Computed values

r2SCAN meta-GGA gives the point defect Ag$_{Ni}$ in delta-Al$_3$Ni$_2$ (sublattice concentration 1/12) a substitutional energy of 1.73 eV.

r²SCAN+D3(BJ)-ATM predicts that the point defect Sr$_{W}$ in monoclinic magnesium tungstate (sublattice concentration 1/8) (remark: doubtful: it includes the strain energy of another functional's geometry) has a substitutional energy of 8.85 eV.

DFT (PBEsol) predicts that the point defect La$_{Y}$ in Mg$_3$Y$_3$CuSi$_2$ in P-62m (sublattice concentration 1/9) has a substitutional energy of 0.35 eV.

DFT (PBEsol) predicts that the point defect Ti$_{Zr}$ (site 2 of 3) in Zr$_3$Al$_2$ in P4$_2$/mnm (sublattice concentration 1/24) has a substitutional energy of 0.41 eV.

r²SCAN+rVV10 predicts that the point defect Fe$_{Mo}$ in ordered V$_3$W$_{0.5}$Mo$_{0.5}$ in Amm2 (sublattice concentration 1/4) (remark: doubtful: it includes the strain energy of another functional's geometry) has a substitutional energy of 0.25 eV.

DFT (PBEsol) predicts that B substituting for C in MnCO3 in P2/c (1 in 6) (remark: not the ground state) has a substitutional energy of -2.53 eV.

r²SCAN+rVV10 predicts that Br_S in Cd3SSeTe in P63mc (1 out of 6) (remark: doubtful: it includes the strain energy of another functional's geometry) has a substitutional energy of 0.71 eV.

PET-OMat-S (machine-learned potential) predicts that the point defect Se$_{S}$ in HgFeC$_4$N$_4$S$_4$ in I-4 (sublattice concentration 1/8) (remark: doubtful: it relaxed to a cell whose proportions differ from the given one's by over 8%) has a substitutional energy of 0.37 eV.

DFT-LDA predicts that the point defect Ta$_{Ga}$ in chalcopyrite silver thiogallate in I-42d (sublattice concentration 1/10) (remark: doubtful: it includes the strain energy of another functional's geometry) has a substitutional energy of 1.40 eV.

HSE06 hybrid DFT predicts that Al substituting for Ge (site 1 of 6) in Ge3Si in R3m (1 in 24) (remark: doubtful: it includes the strain energy of another functional's geometry) has a substitutional energy of 0.55 eV.

PET-OMAD-S (machine-learned potential) predicts that the point defect B$_{N}$ in copper palladium nitride (PdCu$_3$N) in Pm-3m (sublattice concentration 1/7) has a substitutional energy of 0.08 eV.

r2SCAN meta-GGA gives the point defect Co$_{Si}$ in Mn5Si3-type Zr$_5$Si$_3$ in P6$_3$/mcm (sublattice concentration 1/12) (remark: doubtful) a substitutional energy of 2.73 eV.

HSE06 hybrid DFT predicts that the point defect Zn$_{Cu}$ in Pd$_4$Cu in I4/mmm (sublattice concentration 1/5) has a substitutional energy of -1.43 eV.

DFT (PBEsol) predicts that the point defect Bi$_{S}$ (next to 6 Pb) in Pb$_3$Sn$_2$S$_2$Se$_3$ in R3m (sublattice concentration 1/8) (remark: doubtful) has a substitutional energy of 1.99 eV.

r²SCAN+D4 gives the point defect Cd$_{Hg}$ in Cu$_2$HgSiSeTe$_3$ in Cm (sublattice concentration 1/4) a substitutional energy of -0.70 eV.

SevenNet-0 (machine-learned potential) predicts that the point defect Se$_{Sn}$ in inverse perovskite Sr$_3$SnO (sublattice concentration 1/8) has a substitutional energy of -1.03 eV.

BLYP predicts that the point defect Al$_{Ge}$ in Sr$_2$NiGe in R3m (sublattice concentration 1/7) (remark: doubtful: it includes the strain energy of another functional's geometry) has a substitutional energy of 0.40 eV.

r²SCAN+D3(BJ) gives Sn substituting for Sb in Al4As3Sb in Amm2 (1 in 4) (remark: doubtful: it includes the strain energy of another functional's geometry) a substitutional energy of 1.36 eV.

r2SCAN meta-GGA gives the point defect Pt$_{Si}$ in zinc silicate (Zn$_2$SiO$_4$) in I-42d (sublattice concentration 1/4) (remark: doubtful) a substitutional energy of 10.98 eV.

DFT (PBEsol) gives the point defect Au$_{Pd}$ (next to 7 Mg, 6 Pd and 1 Sn) in Mg$_5$Pd$_6$Sn in P2/m (sublattice concentration 1/12) a substitutional energy of 0.31 eV.

r2SCAN meta-GGA predicts that the point defect I$_{S}$ (next to 1 Ag, 2 Y and 1 Zr) in YAgZrS$_4$ in Imma (sublattice concentration 1/16) has a substitutional energy of 0.96 eV.

DFT (PBEsol) predicts that the point defect Sb$_{Si}$ (site 6 of 14) in ordered Ge$_{0.125}$Si$_{0.875}$ in P1 (sublattice concentration 1/28) has a substitutional energy of 0.80 eV.

HSE06 hybrid DFT predicts that the point defect Pb$_{Sc}$ in thortveitite-type scandium pyrogermanate (sublattice concentration 1/6) has a substitutional energy of 7.83 eV.

r2SCAN meta-GGA predicts that the point defect Ti$_{Mo}$ in wolframite-type nickel molybdate (sublattice concentration 1/8) (remark: not the ground state) has a substitutional energy of -0.27 eV.